At the DFT-r2SCAN level, the (101) facet of tetragonal YGeS [P4/nmm, #129] (thickness t = 10.3 Å) shows a work function φ of 4.3 eV.
According to DFT-r2SCAN, the (110) facet of full-Heusler NbNi2Sn (thickness t = 6.5 Å) has a work function φ of 4.7 eV.
At the DFT-HSE06 level, the (100) facet of orthorhombic intermetallic MgYAl4 [Immm, #71] (thickness t = 6.7 Å) shows a work function φ of 4.2 eV.
At the DFT-r2SCAN level, a (110) film of CrMnAl2 (about 10 Å thick, with Cd for the outermost Al) shows a work function φ of 4.5 eV.